HSE predicts that the point defect Zn(La) in A-La2O3 (charge +1, spin 1, about Cs symmetry, nucleus: La with 7 O at 2.34 to 2.79 Å, 2.79 Å from the atom with the most spin, mean of 2 alike) (remark: a lower, rearranged state exists; the isotropic part lacks core polarization) has a smallest-magnitude principal value of the HFC tensor A(¹³⁹La) of -4.97 MHz, an intermediate-magnitude principal value of the ¹³⁹La hyperfine tensor of -5.85 MHz and a largest-magnitude principal value of the ¹³⁹La hyperfine tensor of -7.03 MHz.